At the LAK on r2SCAN geometries level, an O atom (bonded to 2 In and 1 Ga; 2.68 Å from the defect) at an O vacancy holding one H (charge +1; as H on metal; the missing O was bonded to 3 In and 1 Zn; nearest metals Zn at 2.1 Å, In at 2.1 Å, In at 2.6 Å, In at 2.8 Å and Ga at 3.0 Å) in amorphous InGaZnO4 (remark: such values missed their lab check; a learned potential made the glass; the structure isn't a minimum in HSE06) shows a quadrupole coupling C_Q of ¹⁷O of 5.94 MHz.